Calculated properties

* gaseous Ta(NMe2)2, name: bis(dimethylamido)tantalum: B2GP-PLYP-D3(BJ)//ωB97X-D3(BJ) (remark: not checked against measurements) IE_v 5.78 eV
* reactant complex (RC) for the ligand-exchange reaction MoCl5 + AlH(CH3)2 → MoHCl4 + Al(CH3)2Cl in the gas phase, spin-1/2 state: r2SCAN-D4//ωB97X-D3(BJ) (remark: not checked against measurements) enthalpy change from the free reactants at 298 K -49.1 kJ mol⁻¹
* TiSi2 (Strukturbericht C54), (011) twin boundary, Co on Si site, areal solute density 1/1.13 nm⁻², indices referred to a cell with a < b < c: PBEsol (remark: not checked against measurements) lowest segregation energy, referenced to a substitutional site in bulk TiSi2 (negative values favour segregation) -0.62 eV
* ring-opening step cyclo[CCCH(O)CHCHCH]* -> CCHCHCHCH(C)O* on the Ru(10-11) surface: optB88-vdW//rev-vdW-DF2 (remark: not checked against measurements) reaction energy with each species adsorbed separately -0.14 eV
* diamond cubic silicon, Co in an interstitial position, charge +1, spin 1, about Td symmetry, nucleus: Si with 4 Si at 2.35 to 2.36 Å, 4.52 Å from the atom with the most spin, mean of 12 alike: DD-PBE0 on HSE06 geometries (remark: the isotropic part lacks core polarization) isotropic hyperfine constant a(²⁹Si) -3.62 MHz, ²⁹Si anisotropic HFCC A_aniso (A∥ = A_iso + 2A_aniso) -0.74 MHz
* Ni3Sn (Pmmn), (110) top surface, in-plane current perpendicular to [001], single crystal, fully diffuse surfaces, setting with a < b: r2SCAN + a Boltzmann size-effect model (remark: not checked against measurements; its bulk resistivity comes from a calculation that missed its lab check) resistivity of a 5 nm wide square wire at 295 K 31.6 uOhm cm, resistivity of a 10 nm wide square wire at 295 K 19.9 uOhm cm, resistivity of a 20 nm wide square wire at 295 K 13.9 uOhm cm
* amorphous InGaZnO4, Ga atom (bonded to 5 O; 2.36 Å from the defect) at interstitial H (charge +1; as a hydroxyl; nearest metals Ga at 2.4 Å, Zn at 2.4 Å, Zn at 2.5 Å, Zn at 2.8 Å and Ga at 2.9 Å): r2SCAN (remark: not checked against measurements; a learned potential made the glass; without the cell's charged background, about 0.2 eV higher per unit of positive charge; with the core hole its sign may differ) initial-state ΔBE(Ga 1s) vs. the Ga mean in the defect-free film 0.01 eV, Ga 1s binding energy shift in the initial-state approximation, relative to the same atom without the defect 0.12 eV
* vacuum-separated HfO2 (101) slab containing 4 cation planes and constructed from the non-centrosymmetric orthorhombic structure (space group Pca2_1), c as polar axis, positive polar surface functionalized with OH⁻ and negative one with H⁺, areal density 1 per 36 Å² each: PBEsol on r2SCAN+rVV10 geometries (remark: not checked against measurements; sensitive to the arrangement of H) vacuum-level shift on going from the negatively to the positively polarised face -0.13 eV
* reaction Ti(N(CH3)2)2CpN* → Ti(N(CH3)2)CpN* + N(CH3)2* on N/Ti-terminated TiN(100): rev-vdW-DF2 (remark: the saddle has no imaginary mode on a rigid slab; the barrier may be too low, as DFT didn't follow the whole path) transition-state Ti–N bond length for the bond being broken 2.65 Å, transition-state net Bader charge of the adsorbate -1.08 e, zero-point energy correction to the forward activation energy 0.04 eV
* conversion of H2O and Ge(OH)(GeH3)3 to GeH4 and Ge(OH)2(GeH3)2 in an aqueous medium, non-ionized species at 1 mol·L⁻¹ in pure water, solvent not modeled explicitly: ωB97M-V/C-PCM//B3LYP-D4 (remark: checked against only a few measurements) Gibbs free energy change for the reaction at 25 °C -12.5 kJ mol⁻¹
* reaction HMe-amd* → Me-amd* + H* on Al/Sc-terminated Al3Sc(111), HMe-amd: N,N'-dimethylacetamidine, Me-amd: N,N'-dimethylacetamidinate: optB88-vdW//rev-vdW-DF2 (remark: the same calculation in rev-vdW-DF2 missed its lab check) transition-state energy relative to the adsorbed reactant 0.77 eV, apparent activation barrier, referenced to the gas-phase reactant -1.04 eV
* bare Cu(111) surface, HfCl4 adsorbed on a full inhibitor layer of ethanethiol (bound by EtSH → C2H5S* + ½ H2; 6.1 per nm²), 1.48 nm² of surface per supercell: r2SCAN+rVV10 shortest distance from the molecule's Hf to an inhibitor's H 2.91 Å, h(Hf) of the precursor above the uppermost heavy atom of the unperturbed layer 3.7 Å, Bader charge of the adsorbate -0.01 e
* conversion of H2O2 and GeH2F(SiH3) to H2O and GeHF(OH)(SiH3) in an aqueous medium, non-ionized species at 1 mol·L⁻¹ in pure water, solvent not modeled explicitly: DLPNO-CCSD(T)/CBS//B3LYP-D4 plus ωB97M-V/SMD solvation (remark: checked against only a few measurements) Gibbs free energy change for the reaction at 25 °C -388.0 kJ mol⁻¹
* elementary step NH3* + Cl* → NH2* + HCl* on Ni/Si-terminated NiSi(111): rev-vdW-DF2 transition-state N–H bond length for the bond being broken 2.75 Å, hydrogen-chlorine distance in the activated complex (bond being formed) 1.30 Å, magnitude of the TS imaginary frequency with the slab atoms held fixed 207 cm⁻¹, transition-state net Bader charge of the adsorbate -0.77 e, zero-point energy correction to the forward activation energy -0.19 eV
* NH2NH on Cl-precovered Mo(110) (5.3 Cl/nm²), slab area 1.12 × 10⁻¹⁴ cm² per cell: rev-vdW-DF2 (remark: the layer rearranges into a higher form than its reference, and a lower one may exist) Bader charge on the adsorbate (net) -0.45 e, change in work function due to adsorption -0.40 eV, ω_max of the adsorbate (harmonic) 3336 cm⁻¹
* B-O bond breaking by HF(aq) plus H3O⁺(aq) in B2O3 modeled as a B(OH)2-OB(OH)2 cluster, explicit solvation by 3 extra waters, 1 molar etchant in preassociated form, associative channel: r2SCAN-D4/SMD//B3LYP-D4 (remark: this method missed its lab check) overall free-energy barrier ΔG‡ (25 °C, largest climb from the reactants or any earlier minimum) 45.1 kJ mol⁻¹, log₁₀(k_TST/s⁻¹) per bond (25 °C, [preassociated etchant] = 1 M) 4.9